Simulation summary

## CsLiMg<sub>4</sub>(BF<sub>4</sub>)<sub>10</sub> (space group P-1, #2)
r2SCAN meta-GGA results
G: 6 GPa
Young's modulus: 12 GPa

## K<sub>3</sub>TaTe<sub>4</sub> (space group Cmc2<sub>1</sub>, #36)
r2SCAN+rVV10 results
B<sub>0</sub>: 15 GPa